With HSE06 (relaxed in HSE06), we obtain for Cl on O's site in amorphous In-Ga-Zn oxide (In:Ga:Zn = 5:1:3) (at an O site originally bonded to Zn at 2.10 Å, In at 2.10 Å, In at 2.12 Å, In at 2.33 Å, Fermi level at the conduction band minimum, against ½Cl2 and ½O2) (remark: a learned potential made the glass; not checked against measurements; one site in one model; includes a lasting rearrangement of the glass) a formation energy at charge +1 of 1.21 eV.
Calculations on CHC(C)CHO adsorbed on the Ir(100) surface with rev-vdW-DF2 (remark: this method missed its lab check) yield a formation energy (gas-phase references: CH4, H2O, H2) of 4.89 eV.
Calculations on OH adsorbed on a PtSi(011) slab (axes b < a < c), Si-terminated and precovered with 7.6 O per nm² (1.58 nm² cell) with optB88-vdW//rev-vdW-DF2 (remark: the same calculation in rev-vdW-DF2 missed its lab check on clean surfaces; the surface itself rearranges; the layer rearranges into a lower form than its reference; may include a further rebuilding of the surface) yield a reaction energy of formation from gaseous H2O and gaseous H2 of -1.25 eV and an E_ads − E_ads(clean surface), positive if weaker of 0.27 eV.
With HSE06, we obtain for Ga_Al near the Al2O3/In0.5Ga0.5As(001) heterointerface on the cation-terminated face (1.6 Å into the amorphous Al2O3 from interface 2, the lower cation-terminated (001) face of In0.5Ga0.5As against Al2O3, at a site bonded to 4 O, Fermi level at the VBM of In0.5Ga0.5As, against α-Ga and fcc Al) (remark: one site in one model; includes a wider rearrangement of the stack; a hybrid's energy for a metal is a doubtful reference; not checked against measurements) a formation energy of the defect with charge q = 0 of 2.31 eV.
With optB88-vdW//rev-vdW-DF2, we obtain for Ru(CH3C(CH)C(CH2)CH3)(CO)3 on Al/Ru-terminated RuAl(110) (remark: the same calculation in rev-vdW-DF2 missed its lab check) a ΔE_f [Ru(s), CH4(g), H2O(g), H2(g) reference] of 7.66 eV.
With r²SCAN+rVV10//rev-vdW-DF2, we obtain for Ru(cyclo[CH2CHCHCHCHCH])(PhEt) adsorbed on Ru(10-11) (PhEt: ethylbenzene) (remark: the same calculation in rev-vdW-DF2 missed its lab check; an adsorbate's ring lies on the surface, and has nearly left its metal) a formation energy relative to Ru(s), CH4(g) and H2(g) of 11.09 eV.
With HSE06, we obtain for the H interstitial near the Al2O3/4H-SiC(0001) interface (0.4 Å into the amorphous Al2O3 from interface 2, the C face, (000-1), of 4H-SiC against Al2O3, bonded to 1 C at charge +1, bonded to 1 C at charge -1, Fermi level at the VBM of 4H-SiC, against H2 molecules) (remark: one site in one model; includes a wider rearrangement of the stack; not checked against measurements) a formation energy of the defect with charge q = -1 of -0.40 eV.
With r²SCAN+rVV10//rev-vdW-DF2, we obtain for adsorbed SiHOCH(CH3)2 on Si–Ti-terminated C54-TiSi2(131) (lattice constants ordered a < b < c) (remark: the same calculation in rev-vdW-DF2 missed its lab check) a formation energy w.r.t. CH4(g) + H2O(g) + SiH4(g) + H2(g) of -0.33 eV.